Computed values

Calculations on monoclinic Sc<sub>2</sub>Se<sub>3</sub> [#15] (300 K) with DFT (r2SCAN) yield a lattice thermal conductivity κ<sub>L</sub> of an individual 100 nm crystallite along the a axis of 2.1 W/(m K), a lattice thermal conductivity κ<sub>L</sub> of an individual 100 nm crystallite along the b axis of 2.4 W/(m K) and a c-axis κ<sub>ph</sub> within one 100 nm crystallite of 2.9 W/(m K).